Computed values

Calculations on a neutral Cu vacancy in CuO in P42/mmc (32-atom cell, Cu-rich) with PET-OMAD-S (machine-learned potential) yield a defect formation energy of 1.40 eV.

With HSE06@PBE, we obtain for a two-dimensional crystal of Hf2ZrSe6 in #12 (2 layers) an electron affinity of 4.74 eV.

With PBEsol+D3(BJ), we obtain for the (100) facet of alpha-PbO2-type SnO2 (9.6 Å film) an electron affinity of 6.93 eV. Experimentally, SnO2 (P42/mnm) has an electron affinity of 4.8 eV.

Calculations on the (010) facet of CsHClF in #46 (10.3 Å film) with optB86b-vdW yield an ionization potential of 6.72 eV.

With PBE+D3, we obtain for K3Cl2Br in #71 a theoretical band gap of 4.62 eV.

With PBEsol, we obtain for a neutral Zr-on-Ti antisite (next to 3 C and 3 N) in Zr2Ti2CN3 in R3m (32-atom cell) a density of states within about 0.4 eV of the Fermi level of 0.324 states/eV per atom.

With SevenNet-0 (machine-learned potential), we obtain for K2O in P-3 an energy of formation of -0.99 eV per atom. In experiments on K2O (antifluorite, Fm-3m), the formation enthalpy is -363.2 kJ/mol (298 K).

With PBEsol, we obtain for the (11-20) facet of CoAl in #166 (5.4 Å film) a mean distance to the nearest neighbour of 2.394 Å, a distance between the film's outermost nuclei of 4.228 Å and a shortest distance between two atoms of 2.327 Å.

With WC, we obtain for InGaAlP3 in #8 a theoretical band gap of 1.45 eV.

With r²SCAN, we obtain for Si3Ge5 in #215 a bulk modulus of 81 GPa.

Calculations on Cd_Ga in Ga2MoO6 in #136 (1 in 8) with PBEsol0 (remark: doubtful) yield a theoretical widest gap near the Fermi level of 1.739 eV.

Calculations on GaAl4 in #12 with MACE-MPA-0 (machine-learned potential) yield a shear modulus (Hill average) of 22.34 GPa and a Young's modulus (Hill average) of 61.20 GPa.